{"compound": "CN2TaZr2", "space_group": "Imm2, No. 44", "method": "LDA", "remark": "doubtful: it includes the strain energy of another functional's geometry", "heat of formation [eV/atom]": -1.75}
{"compound": "tetragonal silver indium diselenide", "method": "PET-OMAD-S (machine-learned potential)", "heat of formation [eV/atom]": -0.37, "experiment": "formation enthalpy = -241.8 kJ/mol"}